Computed values

We ran HSE12 on InAl3N4 [Amm2] (+3% biaxial strain in the (001) plane) and found that its calculated energy band gap is 3.5 eV.
When Hg2SSe [I-42d] is calculated with PBEsol, the VRH shear modulus G is 15.02 GPa, the Hill Young's modulus EH is 41.35 GPa, the elastic modulus C11 is 66.33 GPa, the elastic modulus C12 is 50.36 GPa, the elastic modulus C13 is 50.48 GPa and the elastic modulus C33 is 66.10 GPa.